Computed values

When MgCN2 (magnesium carbodiimide) (space group R-3m) is calculated with DD-r2SCANH, the difference between the lowest direct and fundamental band gaps (E_dir − E_g) in DD-r2SCANH is 0.59 eV.

We ran DD-r2SCANH with spin-orbit coupling on TeOBr2Cl2 (space group P1) and found that its difference between the lowest direct and fundamental band gaps (E_dir − E_g) in DD-r2SCANH is 0.30 eV.

When CdAl2SeS3 (space group Pc) is calculated with DD-r2SCANH with spin-orbit coupling, the difference between the lowest direct and fundamental band gaps (E_dir − E_g) in DD-r2SCANH is 0.03 eV.

When K3YV2O8 (space group P-3m1) is calculated with DD-r2SCANH with spin-orbit coupling, the difference between the lowest direct and fundamental band gaps (E_dir − E_g) in DD-r2SCANH is 0.12 eV.

We ran DD-r2SCANH with spin-orbit coupling on HfGeO4 (hafnium germanate) (space group I41/a) and found that its difference between the lowest direct and fundamental band gaps (E_dir − E_g) in DD-r2SCANH is 0.18 eV.

We ran DD-r2SCANH with spin-orbit coupling on SrTa2O6 (space group Pbam) and found that its difference between the lowest direct and fundamental band gaps (E_dir − E_g) in DD-r2SCANH is 0.50 eV.

When HgBrCl (space group Cmc21) is calculated with DD-r2SCANH with spin-orbit coupling, the difference between the lowest direct and fundamental band gaps (E_dir − E_g) in DD-r2SCANH is 0.03 eV.

When Cs2HfF6 (caesium hexafluorohafnate) (space group P-3m1) is calculated with DD-r2SCANH with spin-orbit coupling, the difference between the lowest direct and fundamental band gaps (E_dir − E_g) in DD-r2SCANH is 0.00 eV.

We ran DD-r2SCANH with spin-orbit coupling on Cs2Pt3Se4 (space group Fmmm) and found that its difference between the lowest direct and fundamental band gaps (E_dir − E_g) in DD-r2SCANH is 0.16 eV.

We ran DD-r2SCANH with spin-orbit coupling on Ag2MgSiSe4 (space group I-42m) and found that its difference between the lowest direct and fundamental band gaps (E_dir − E_g) in DD-r2SCANH is 0.00 eV.

We ran DD-r2SCANH with spin-orbit coupling on GaTa(BO3)2 (space group R-3) and found that its difference between the lowest direct and fundamental band gaps (E_dir − E_g) in DD-r2SCANH is 0.32 eV.

We ran DD-r2SCANH on NaNO3 (nitrate of soda) (space group P-1) and found that its difference between the lowest direct and fundamental band gaps (E_dir − E_g) in DD-r2SCANH is 0.16 eV.